Cr2Co21B6 (Fm-3m): theory against experiment

Lattice constant a
- calculated, GGA-PBE: 10.37 Å
- expt.: 10.471 Å (Cr23C6 type (tau))